monoclinic Th4Ge3N2 (space group C2/m) / r²SCAN / germanium 4p occupation number per atom: 2.9 / Ge 4p-band center vs. EF (occupied states): -1.72 eV / nitrogen 2p occupation number per atom: 3.7 / N 2p-band center vs. EF (occupied states): -3.54 eV
triclinic C17H17ClN2O3 (space group P-1) / r2SCAN+rVV10 / carbon 2p occupation number per atom: 2.7 / centre of gravity of the occupied C 2p states with respect to the top of the valence band: -5.16 eV / hydrogen 1s occupation number per atom: 0.7 / centre of gravity of the occupied H 1s states with respect to the top of the valence band: -5.70 eV / oxygen 2p occupation number per atom: 4.3 / centre of gravity of the occupied O 2p states with respect to the top of the valence band: -5.01 eV
orthorhombic FeNi2 (space group Cmcm) / r²SCAN / iron 3d occupation number per atom: 6.6 / Fe 3d-band center vs. EF (occupied states): -3.47 eV / nickel 3d occupation number per atom: 8.8 / Ni 3d-band center vs. EF (occupied states): -2.45 eV
orthorhombic Sc3Zn2Ga3 (space group Cmcm) / r²SCAN / gallium 4p occupation number per atom: 3.0 / Ga 4p-band center vs. EF (occupied states): -2.60 eV
tetragonal Sr8AuP5 (space group I-4) / r2SCAN+rVV10 / gold 5d occupation number per atom: 9.9 / centre of gravity of the occupied Au 5d states with respect to the top of the valence band: -4.16 eV / phosphorus 3p occupation number per atom: 4.9 / centre of gravity of the occupied P 3p states with respect to the top of the valence band: -0.90 eV
tetragonal Fr3PaF8 (space group I4/mmm) / r²SCAN / protactinium 6d occupation number per atom: 1.3 / centre of gravity of the occupied Pa 6d states with respect to the top of the valence band: -2.39 eV / protactinium 5f occupation number per atom: 1.3 / centre of gravity of the occupied Pa 5f states with respect to the top of the valence band: -1.24 eV / fluorine 2p occupation number per atom: 5.5 / centre of gravity of the occupied F 2p states with respect to the top of the valence band: -1.11 eV
LaTiTeO6 (space group P312) / r²SCAN / tellurium 5s occupation number per atom: 1.1 / Te 5s-band center vs. EF (occupied states): -10.29 eV / tellurium 5p occupation number per atom: 1.4 / Te 5p-band center vs. EF (occupied states): -7.60 eV / oxygen 2p occupation number per atom: 4.9 / O 2p-band center vs. EF (occupied states): -4.82 eV
rhombohedral Y4Ag3In (space group R-3m) / r²SCAN / yttrium 4d occupation number per atom: 2.1 / Y 4d-band center vs. EF (occupied states): -1.94 eV / silver 4d occupation number per atom: 9.7 / Ag 4d-band center vs. EF (occupied states): -5.18 eV / indium 5s occupation number per atom: 1.2 / In 5s-band center vs. EF (occupied states): -5.87 eV
rhombohedral Ag3Hf3S8 (space group R-3m) / r²SCAN / silver 4d occupation number per atom: 9.7 / Ag 4d-band center vs. EF (occupied states): -3.54 eV / hafnium 5d occupation number per atom: 2.6 / sulfur 3p occupation number per atom: 4.7 / S 3p-band center vs. EF (occupied states): -3.17 eV
orthorhombic SrLa2O4 (space group Cmcm) / r²SCAN / lanthanum 5d occupation number per atom: 1.2 / centre of gravity of the occupied La 5d states with respect to the top of the valence band: -1.77 eV / lanthanum 4f occupation number per atom: 0.2 / centre of gravity of the occupied La 4f states with respect to the top of the valence band: -0.92 eV / oxygen 2p occupation number per atom: 4.9 / centre of gravity of the occupied O 2p states with respect to the top of the valence band: -1.25 eV
trigonal BaCd2Sb2 (space group P-3m1) / r2SCAN+rVV10 / antimony 5p occupation number per atom: 4.7 / centre of gravity of the occupied Sb 5p states with respect to the top of the valence band: -2.18 eV
orthorhombic Rb4K3O2I3 (space group Immm) / r2SCAN+rVV10 / rubidium 4p occupation number per atom: 6.0 / centre of gravity of the occupied Rb 4p states with respect to the top of the valence band: -11.79 eV / potassium 3p occupation number per atom: 6.0 / centre of gravity of the occupied K 3p states with respect to the top of the valence band: -14.32 eV / oxygen 2p occupation number per atom: 5.4 / centre of gravity of the occupied O 2p states with respect to the top of the valence band: -0.60 eV
CoNi2PdN (space group P4/mmm) / r²SCAN / nitrogen 2p occupation number per atom: 4.3 / N 2p-band center vs. EF (occupied states): -6.61 eV
Fr2H2Se (space group C2/c) / r2SCAN+rVV10 / hydrogen 1s occupation number per atom: 1.0 / centre of gravity of the occupied H 1s states with respect to the top of the valence band: -7.77 eV / selenium 4p occupation number per atom: 5.4 / centre of gravity of the occupied Se 4p states with respect to the top of the valence band: -0.37 eV
trigonal LaFeIrO6 (space group P312) / r2SCAN+U / lanthanum 5d occupation number per atom: 1.0 / centre of gravity of the occupied La 5d states with respect to the top of the valence band: -3.34 eV / lanthanum 4f occupation number per atom: 0.2 / centre of gravity of the occupied La 4f states with respect to the top of the valence band: -2.13 eV / iron 3d occupation number per atom: 5.6 / centre of gravity of the occupied Fe 3d states with respect to the top of the valence band: -5.75 eV
Ag2HgF5 (space group C2/c) / r²SCAN / silver 4d occupation number per atom: 9.6 / Ag 4d-band center vs. EF (occupied states): -2.02 eV / mercury 5d occupation number per atom: 9.9 / Hg 5d-band center vs. EF (occupied states): -5.03 eV / fluorine 2p occupation number per atom: 5.7 / F 2p-band center vs. EF (occupied states): -3.90 eV
monoclinic CsY(SeO3)Cl2 (space group P21/c) / r2SCAN+rVV10 / cesium 5p occupation number per atom: 6.0 / centre of gravity of the occupied Cs 5p states with respect to the top of the valence band: -5.68 eV / yttrium 4d occupation number per atom: 1.2 / centre of gravity of the occupied Y 4d states with respect to the top of the valence band: -2.28 eV / selenium 4p occupation number per atom: 2.1 / centre of gravity of the occupied Se 4p states with respect to the top of the valence band: -4.53 eV
ZrTiAu4 (space group P4/mmm) / r²SCAN / zirconium 4d occupation number per atom: 3.2 / Zr 4d-band center vs. EF (occupied states): -3.04 eV / titanium 3d occupation number per atom: 2.9 / Ti 3d-band center vs. EF (occupied states): -2.07 eV / gold 5d occupation number per atom: 9.6 / Au 5d-band center vs. EF (occupied states): -5.35 eV
monoclinic Ba3Ga4Sn7 (space group C2/m) / r²SCAN / tin 5s occupation number per atom: 1.5 / Sn 5s-band center vs. EF (occupied states): -7.05 eV / tin 5p occupation number per atom: 2.7 / Sn 5p-band center vs. EF (occupied states): -2.91 eV
cubic caesium cadmium chloride (space group Pm-3m) / r2SCAN+rVV10 / cesium 5p occupation number per atom: 6.0 / centre of gravity of the occupied Cs 5p states with respect to the top of the valence band: -5.91 eV / cadmium 4d occupation number per atom: 10 / centre of gravity of the occupied Cd 4d states with respect to the top of the valence band: -6.73 eV / chlorine 3p occupation number per atom: 5.7 / centre of gravity of the occupied Cl 3p states with respect to the top of the valence band: -1.26 eV
orthorhombic BiFePaO6 (space group Cmm2) / r2SCAN+U / bismuth 6s occupation number per atom: 1.4 / centre of gravity of the occupied Bi 6s states with respect to the top of the valence band: -8.81 eV / bismuth 6p occupation number per atom: 1.1 / centre of gravity of the occupied Bi 6p states with respect to the top of the valence band: -4.60 eV / iron 3d occupation number per atom: 5.6 / centre of gravity of the occupied Fe 3d states with respect to the top of the valence band: -6.41 eV
tetragonal FeNiAs (space group P4/nmm) / r²SCAN / arsenic 4p occupation number per atom: 3.8 / As 4p-band center vs. EF (occupied states): -4.66 eV
FrFeBr4 (space group P21/c) / r2SCAN+U+rVV10 / iron 3d occupation number per atom: 5.9 / centre of gravity of the occupied Fe 3d states with respect to the top of the valence band: -5.31 eV / bromine 4p occupation number per atom: 5.5 / centre of gravity of the occupied Br 4p states with respect to the top of the valence band: -1.29 eV
cubic Ba4Sb3 (space group I-43d) / r2SCAN+rVV10 / barium 5p occupation number per atom: 6.0 / Ba 5p-band center vs. EF (occupied states): -13.15 eV / antimony 5s occupation number per atom: 1.8 / Sb 5s-band center vs. EF (occupied states): -7.65 eV / antimony 5p occupation number per atom: 4.8 / Sb 5p-band center vs. EF (occupied states): -0.78 eV
monoclinic SrRh3As2 (space group C2/m) / r²SCAN / rhodium 4d occupation number per atom: 8.4 / Rh 4d-band center vs. EF (occupied states): -2.54 eV / arsenic 4s occupation number per atom: 1.6 / As 4s-band center vs. EF (occupied states): -11.92 eV / arsenic 4p occupation number per atom: 3.6 / As 4p-band center vs. EF (occupied states): -4.26 eV
monoclinic Ba2HgBr6 (space group P21/c) / r2SCAN+rVV10 / barium 5p occupation number per atom: 6.0 / centre of gravity of the occupied Ba 5p states with respect to the top of the valence band: -11.56 eV / mercury 5d occupation number per atom: 10 / centre of gravity of the occupied Hg 5d states with respect to the top of the valence band: -5.66 eV / bromine 4p occupation number per atom: 5.7 / centre of gravity of the occupied Br 4p states with respect to the top of the valence band: -1.49 eV
WSe4At (space group P-1) / r2SCAN+rVV10 / tungsten 5d occupation number per atom: 4.9 / centre of gravity of the occupied W 5d states with respect to the top of the valence band: -3.05 eV / selenium 4p occupation number per atom: 4.1 / centre of gravity of the occupied Se 4p states with respect to the top of the valence band: -3.39 eV / astatine 6p occupation number per atom: 5.2 / centre of gravity of the occupied At 6p states with respect to the top of the valence band: -1.23 eV
monoclinic LaPtF7 (space group P21/c) / r²SCAN / lanthanum 5d occupation number per atom: 0.9 / centre of gravity of the occupied La 5d states with respect to the top of the valence band: -3.70 eV / lanthanum 4f occupation number per atom: 0.2 / centre of gravity of the occupied La 4f states with respect to the top of the valence band: -2.90 eV / platinum 5d occupation number per atom: 7.3 / centre of gravity of the occupied Pt 5d states with respect to the top of the valence band: -3.13 eV
orthorhombic Mg5Sn2Ge2 (space group Cmce) / r²SCAN / germanium 4p occupation number per atom: 4.0 / Ge 4p-band center vs. EF (occupied states): -3.14 eV
orthorhombic Ba2AlBi2 (space group Ibam) / r2SCAN+rVV10 / barium 5p occupation number per atom: 6.0 / Ba 5p-band center vs. EF (occupied states): -14.61 eV / aluminum 3p occupation number per atom: 2.0 / bismuth 6s occupation number per atom: 1.7 / Bi 6s-band center vs. EF (occupied states): -11.21 eV / bismuth 6p occupation number per atom: 4.3
Y5GeSi2 (space group I4/mcm) / r²SCAN / yttrium 4d occupation number per atom: 2.1 / Y 4d-band center vs. EF (occupied states): -1.87 eV / germanium 4s occupation number per atom: 1.4 / Ge 4s-band center vs. EF (occupied states): -8.46 eV / germanium 4p occupation number per atom: 3.3 / Ge 4p-band center vs. EF (occupied states): -2.27 eV
rhombohedral Na2PbMnBr6 (space group R3) / r2SCAN+U+rVV10 / lead 6s occupation number per atom: 2.0 / centre of gravity of the occupied Pb 6s states with respect to the top of the valence band: -6.52 eV / lead 6p occupation number per atom: 1.4 / manganese 3d occupation number per atom: 5.2 / centre of gravity of the occupied Mn 3d states with respect to the top of the valence band: -3.26 eV / bromine 4p occupation number per atom: 5.6